DFT results

We ran r2SCAN on the (10-11) surface of BCo3GeY (P6/mmm, no. 191) and found that its surface energy γ is 1.95 J m⁻².